{"compound": "tetragonal AlNaSi", "space_group": "P4/nmm, tetragonal", "system": "(100) surface, 4.1 Å film", "method": "PET-MAD-S 1.6 (machine-learned potential)", "specific surface energy [J m-2]": 0.69}
{"compound": "trigonal In3As2Sb", "space_group": "P3m1, trigonal", "system": "(11-20) surface, 8.8 Å film", "method": "r2SCAN", "remark": "doubtful: it includes the strain energy of another functional's geometry", "specific surface energy [J m-2]": 0.47}
{"compound": "tetragonal SnZnHgSe4", "space_group": "I-4, tetragonal", "method": "PET-OMAD-S (machine-learned potential)", "atomic volume [Å3/atom]": 26.7}
{"compound": "ScBi2FeO6", "space_group": "R3", "system": "Ti substituting for Bi (site 2 of 2), 1 in 6", "method": "PBEsol", "net spin magnetic moment per cell [μ_B]": 14, "largest single-site spin moment (m_max) [μ_B]": 3.919}